crystal & space group & system & method & result \\
\hline
Co2NiRuSi8 & R3m, No. 160 & -4.5% uniaxial strain along [11-20] & DFT (r2SCAN) & volume 13.0 Å3/atom \\
CoNi3Si8 & Cmmm, No. 65 & - & DFT (PBE) & maximum distance from Si to its first-shell neighbors 2.718 angstrom \\